Computed values

IrH(CO)₄* dissociation to Ir(CO)₄* + H* on CO/Ir(111) with 5.8 CO species/nm², 1.03 nm² cell
functional: r²SCAN+rVV10//rev-vdW-DF2
remark: the same calculation in rev-vdW-DF2 missed its lab check on clean surfaces' barriers; the layer rearranges into a higher form than its reference, and a lower one may exist; an adsorbed state may be short-lived; it may split as it lands; only an estimate, as no saddle converged
E_a from the adsorbed reactant: 0.21 eV

reaction Ru(EtCp)2* → Ru(cyclo[C(CH2CH3)CCHCHCH])(EtCp)* + H* on Ru(10-15) precovered with 5.9 CO per nm², 1.69 nm² cell
functional: optB88-vdW//rev-vdW-DF2
remark: the same calculation in rev-vdW-DF2 missed its lab check on clean surfaces' barriers; an adsorbate's ring lies on the surface, and has nearly left its metal; the barrier may be too low, as DFT didn't follow the whole path
E_a from the adsorbed reactant: 0.17 eV

reaction Rh(MeCp)(chd)* → Rh(MeCp)* + chd* on Rh(211) precovered with 7.9 NH per nm², 1.78 nm² cell, chd: 1,3-cyclohexadiene
functional: RPBE//rev-vdW-DF2
remark: DFT didn't follow the whole path; the reactant is unbound in this method, so this means little
E_a from the adsorbed reactant: 2.39 eV

reaction AlH2(dmap)* → AlH2* + dmap* on Al/Cu-terminated η2-CuAl(001) (axes b < c < a), dmap: 1-dimethylamino-2-propoxide
functional: rev-vdW-DF2
remark: this method missed its lab check
E_a from the adsorbed reactant: 1.77 eV
E_a,app (from the gas-phase reactant): -0.89 eV

Al(CH₃)₃* dissociation into Al(CH₃)₂* and CH₃* on Cl-precovered Mo(110) (8.0 Cl/nm²), 1.12 nm² cell
functional: optB88-vdW//rev-vdW-DF2
remark: the same calculation in rev-vdW-DF2 missed its lab check on clean surfaces' barriers; the saddle has no imaginary mode on a rigid slab; the layer rearranges into a higher form than its reference, and a lower one may exist
E_a from the adsorbed reactant: 1.03 eV
E_a,app (from the gas-phase reactant): 0.38 eV

cleavage of SiH₃Cl* into SiH₂Cl* and H* on the (111) face of Ni/Si-terminated NiSi predosed with 1.9 acac per square nanometre, 1.54 nm² cell, acac: acetylacetonate
functional: r²SCAN+rVV10//rev-vdW-DF2
remark: the same calculation in rev-vdW-DF2 missed its lab check on clean surfaces' barriers; getting through the layer probably has a higher barrier; the top lies below the separated reactants or products
E_a from the adsorbed reactant: -0.02 eV
reverse reaction barrier with respect to separately adsorbed products: 1.15 eV
E_a,app (from the gas-phase reactant): -0.52 eV

elementary step Al(C₂H₅)I* → Al(C₂H₅)* + I* on the Al/Cu-terminated θ-CuAl₂(101) surface
functional: optB88-vdW//rev-vdW-DF2
remark: the same calculation in rev-vdW-DF2 missed its lab check
E_a from the adsorbed reactant: 0.31 eV

reaction Co(tmeda)Cl2* → Co(tmeda)Cl* + Cl* on Si-terminated CoSi2(111), tmeda: tetramethylethylenediamine
functional: r²SCAN+rVV10//rev-vdW-DF2
remark: the same calculation in rev-vdW-DF2 missed its lab check
E_a from the adsorbed reactant: 0.07 eV
E_a,app (from the gas-phase reactant): -2.23 eV